crystal & space group & system & functional & remark & result \\
\hline
α-cristobalite SiO2(101) surface with 4.9 single silanol groups per nm² & - & band of the rock of CH3 bonded to N (mixed with the antisymmetric N-C stretch of CH3 bonded to N; bend of OH bonded to Si; the 2nd highest in wavenumber of 3 such; 10 modes per cell) at the reacting site after the step O-SiMe3* + Sn(NMe2)4 → O-Sn(NMe2)3* + SiMe3(NMe2) (earlier: SiMe3(NMe2) binds at O-H and loses NMe2 as HNMe2), lateral cell size 1.6 nm² & DFT (PBEsol) & such values missed their lab check in r2SCAN+rVV10; the product may have lower forms & intensity-weighted band center in the harmonic approximation 1092 cm-1 \\
HfO2 & Pca21 & C on O's site next to C on O's site, charge -1, at a 4-fold site of O, C1 symmetry, local vibrational mode: the highest of 2, mainly a stretch of C-C & RPBE at r2SCAN's lattice & its lab check passed, but had no case like this & ω_harm 1064 cm-1 \\
adsorbate-free Ge(001)-(2x1) & - & gain peak (mostly the Ge-H stretch of GeH bonded to three Ge) in the infrared difference spectrum (after less before, reacting groups only, field normal to the surface, 20 cm-1 line width) of the step GeH4(g) → GeH3* + H* (at the two atoms of one dimer (bare Ge and bare Ge)), lateral cell size 2.6 nm² & r2SCAN+rVV10 & the product may have lower forms & harmonic vibrational wavenumber ν̃ 2045 cm-1 \\
β-Si3N4(0001) with OH and NH coverages of 6.0 and 6.0 nm⁻² & - & band of the Si-O stretch of OH bonded to Si (one mode per cell) at the reacting site after the step O-H* + SiMe3(NMe2) → O-SiMe3* + HNMe2, lateral cell size 1.5 nm² & r2SCAN+rVV10 & such values missed their lab check in r2SCAN+rVV10; the product may have lower forms & harmonic vibrational wavenumber ν̃ 918 cm-1; ν̃_harm with H replaced by ²H 915 cm-1 \\